Ti4GeC2Sb in P-6m2
functional: r2SCAN
calculated band gap: 0.00 eV

HfZrNi in Fmmm, orthorhombic
functional: r2SCAN
volume: 18.0 Å³ per atom

Cs3IrCl7 in P4/mbm, tetragonal
functional: r²SCAN+rVV10
mean spins with what they induce (Ir): 1 μB

NiCu4Zn4 in I4/mmm, tetragonal
functional: r2SCAN
resistivity times mean free path along worst axis: 8.00 ×10⁻¹⁶ Ω m²

Mg2Bi in P4/nmm, tetragonal
functional: r²SCAN+rVV10
electrons per atom (filled shells, Bi 6s): 1.9
band centre from the Fermi level (filled shells, Bi 6s): -11.77 eV
electrons per atom (filled shells, Bi 6p): 4.6
band centre from the Fermi level (filled shells, Bi 6p): -3.40 eV

FeCo5 in Cmmm, orthorhombic
functional: r2SCAN
magnetisation: 2.09 T
spin polarisation at Fermi level: -56 %

NpI4Cl in I4/m, tetragonal
functional: r²SCAN+rVV10
field gradient Vzz (I): 19.2 ×10²¹ V/m²
field gradient's asymmetry (I): 0.14
quadrupole coupling size (I): 319 MHz
highest NQR line (I): 95.2 MHz
field gradient Vzz (Cl): 8.12 ×10²¹ V/m²
field gradient's asymmetry (Cl): 0.35

Fr2PtS2 in Immm, orthorhombic
functional: r²SCAN+rVV10 shifted to the HSE06 gap
refractive index at long wavelengths: 2.37
electronic permittivity: 5.60
refractive index at 589 nm: 2.53
birefringence at long wavelengths: 0.495
birefringence at 589 nm: 0.658
onset of direct absorption at 1 per μm: 2.72 eV

Rb2Li2GeO4 in P-1, triclinic
functional: r²SCAN + SOC
valence spin splitting: 0.00 meV
valence spin splitting coefficient α: 0.00 eV Å
conduction spin splitting: 0.00 meV
conduction spin splitting coefficient α: 0.00 eV Å

FrPd2O3 in R-3m, rhombohedral
functional: r2SCAN
field gradient Vzz (Fr): -47.8 ×10²¹ V/m²
field gradient's asymmetry (Fr): 0.00
field gradient Vzz (O): -5.11 ×10²¹ V/m²
field gradient's asymmetry (O): 0.89
quadrupole coupling size (O): 3.16 MHz
highest NQR line (O): 0.852 MHz

AgAu5Zn2 in Immm
functional: r2SCAN
electrons per atom (filled shells, Ag 4d): 9.9
band centre from the Fermi level (filled shells, Ag 4d): -4.50 eV
electrons per atom (filled shells, Au 5d): 9.8
band centre from the Fermi level (filled shells, Au 5d): -4.63 eV
electrons per atom (filled shells, Zn 3d): 10
band centre from the Fermi level (filled shells, Zn 3d): -7.73 eV

FeCo2Ga4 in I4/mmm, tetragonal
functional: r2SCAN
volume: 13.3 Å³ per atom